DFT results

[r2SCAN+rVV10] Ca3MgSe4 (Pm-3m): density = 3.89 g/cm³, energy above competing phases = 45 meV/atom, cohesive energy = 4.48 eV/atom
[DFT (r2SCAN)] CuPt (P-6m2): density = 15.72 g/cm³, energy above competing phases = 23 meV/atom, cohesive energy = 4.95 eV/atom, states at Fermi level = 0.39 per eV per atom [experiment: CuPt (rhombohedral mineral, R-3m): density 15.63 g/cm³ (calculated from X-ray cell)]
[r2SCAN0] Ba35MgO36 (P3m1): density = 6.17 g/cm³
[DFT (r2SCAN)] Zr7W2Ge2C8 (P63/mmc): density = 8.06 g/cm³, energy above competing phases = 74 meV/atom, cohesive energy = 7.24 eV/atom, states at Fermi level = 0.38 per eV per atom
[r2SCAN+U] V8Ni8Sr2Ba2O31F (P1): density = 4.86 g/cm³, energy above competing phases = 29 meV/atom
[r2SCAN+rVV10] HgZnGe2P4 (I-4): density = 5.32 g/cm³, energy above competing phases = 11 meV/atom, cohesive energy = 3.23 eV/atom
[r2SCAN+rVV10] beta-K2Te2: density = 3.41 g/cm³, cohesive energy = 2.71 eV/atom
[r2SCAN+D4] Bi3Li11Fr2Te2 (R3m): density = 4.65 g/cm³, energy above competing phases = 69 meV/atom, states at Fermi level = 0.03 per eV per atom